Formula, Symmetry, Theory, Result
rock salt RuH, -, r2SCAN meta-GGA, magnetic moment 0.00 Bohr magnetons per atom
B2CS, "I-42d, #122", r2SCAN meta-GGA, elastic shear modulus 224 GPa; Young's modulus (Y) 502 GPa